[HSE] N-on-O substitution close to the Al2O3/Al0.25Ga0.75N(0001) heterointerface, interface 1: amorphous Al2O3 on the (0001) Ga-terminated face of Al0.25Ga0.75N, site 1.0 Å into the Al2O3, bonded to 2 Al + 1 Ga (remark: one site in one model; the glass itself may hold the carrier; a nearby site is lower; a lower state of another sort isn't counted; includes a wider rearrangement of the stack; not converged with the cell's size; this method missed its lab check; includes rebonding): vertical CTL from q = +4 to q = +3 with respect to the Al0.25Ga0.75N VBM = 2.66 eV, E_relax after vertical transition (+4 → +3) = 2.20 eV, configuration coordinate displacement ΔQ for the +4/+3 transition = 6.6 amu^½ Å
[HSE] Ga_Si near the Si3N4/Al0.25Ga0.75N polar-face interfaces, interface 1, a-Si3N4 on the metal face of Al0.25Ga0.75N(0001), 5.6 Å into the Si3N4, site coordinated by 4 N (remark: one site in one model; this method missed its lab check): vertical CTL from q = 0 to q = -1 with respect to the Al0.25Ga0.75N VBM = 2.82 eV, E_relax after vertical transition (0 → -1) = 1.20 eV, vertical CTL from q = -1 to q = 0 with respect to the Al0.25Ga0.75N VBM = 0.74 eV, E_relax after vertical transition (-1 → 0) = 0.89 eV, configuration coordinate displacement ΔQ for the 0/-1 transition = 1.9 amu^½ Å